GGA-PBEsol predicts that Ba$_3$FGaO$_4$ (space group I4/mcm) has a static permittivity of 25.9.
HISS predicts that full-Heusler Co$_2$GeMn (remark: doubtful) has a volume of 13.7 Å³ per atom.
MS-B86bl predicts that Hf2NbC3 (space group P-3m1) (+0.8% uniaxial strain along [0001]) has a density of states within about 0.2 eV of the Fermi level of 0.253 states/eV per atom, an energy relative to the unstrained cell of 1.102 meV/atom and a uniaxial stress, positive in tension of 3.620 GPa.
rVV10 gives trigonal Zr₂SSeTe₂ (space group P3m1, No. 156) a lowest optical phonon at the zone centre (negative if imaginary) of 19.48 cm⁻¹.
HSE06 hybrid DFT gives Hg3ZnS2Se2 (space group Cmm2) an energy of formation of -0.41 eV per atom.
r2SCAN meta-GGA predicts that Bi$_2$Cs$_2$O$_5$ (space group P1) (-0.75% uniaxial strain along [100]) has a long-wavelength refractive index (mean over directions) of 1.909.
PET-MAD-S 1.6 (machine-learned potential) predicts that AuPSr$_2$ (space group R$\bar{3}$m) has a bulk modulus of 40 GPa.
HSE06 hybrid DFT predicts that Ga5P3Se3 (space group Pmm2) has a computed smallest direct gap of 1.742 eV.